First-principles data

Crystal & Space group & System & Functional & Remark & Result \\
\hline
Ti-Nb-Mo compound TiNbMo$_2$ & P4/mmm & silver at the molybdenum position ($\mathrm{Ag_{Mo}}$), substituted fraction x = 1/16 & r2SCAN & - & length of lattice vector a 4.514 Å; cell length c 3.191 Å; average bond length at the dopant site (8 nearest neighbors) 2.817 Å; change in average atomic volume 0.464 % \\
Ca$_8$PN$_4$ & F$\bar{4}$3m & carbon at the nitrogen position ($\mathrm{C_{N}}$), doped with 6.25% carbon & r2SCAN & - & length of lattice vector a 10.58 Å; average bond length at the dopant site (6 nearest neighbors) 2.531 Å; change in average atomic volume 0.875 % \\
21R-SiC & - & sodium at the silicon position ($\mathrm{Na_{Si}}$) (site 6 of 7), doped with 14.3% sodium & r2SCAN & - & length of lattice vector a 3.081 Å; cell length c 57.68 Å \\
Cu3Au-type Cu$_3$Pt & - & silicon at the platinum position ($\mathrm{Si_{Pt}}$), substituted fraction x = 1/8 & r2SCAN & - & length of lattice vector a 3.673 Å; average bond length at the dopant site (12 nearest neighbors) 2.561 Å; change in average atomic volume -0.862 % \\
alpha-Ta2C & P-3m1 & Cl substituting for C, 16.7% Cl & r2SCAN & - & length of lattice vector a 3.158 Å; cell length c 4.966 Å; average bond length at the dopant site (6 nearest neighbors) 2.383 Å; change in average atomic volume 3.564 % \\
V-Al compound V$_7$Al & R$\bar{3}$m & - & r2SCAN & - & length of lattice vector a 8.517 Å; cell length c 10.32 Å \\
Ti-Fe-Au compound TiFe$_4$Au & F$\bar{4}$3m & tungsten at the titanium position ($\mathrm{W_{Ti}}$), substituted fraction x = 1/4 & r2SCAN & doubtful & length of lattice vector a 6.837 Å; average bond length at the dopant site (16 nearest neighbors) 2.855 Å; change in average atomic volume -0.727 % \\
Au$_4$TaZr$_{15}$C$_8$As$_4$ & P3m1 & - & r2SCAN & - & length of lattice vector a 6.812 Å; cell length c 13.22 Å \\
Ta-Fe-Sn compound TaFe$_2$Sn & Fm$\bar{3}$m & - & r2SCAN & not the ground state & length of lattice vector a 6.195 Å \\
Pb$_4$STe$_3$ & C2/m & - & r2SCAN & - & length of lattice vector a 14.99 Å; lattice parameter b 4.523 Å; cell length c 7.816 Å; mass per unit volume 7.910 g/cm^3; average nearest-neighbour interatomic distance 3.125 Å; β (conventional cell) 99.92 degrees \\
CaPtP (calcium platinum phosphide) & P6$_3$/mmc & - & r2SCAN & - & length of lattice vector a 4.029 Å; cell length c 8.521 Å; mass per unit volume 7.379 g/cm^3; average nearest-neighbour interatomic distance 2.602 Å; minimum interatomic distance 2.326 Å \\
Ta$_2$WO$_6$ (tantalum tungsten oxide) & P4$_2$/mnm & - & r2SCAN & - & length of lattice vector a 4.951 Å; cell length c 8.469 Å; mass per unit volume 10.27 g/cm^3; average nearest-neighbour interatomic distance 2.013 Å; minimum interatomic distance 1.980 Å \\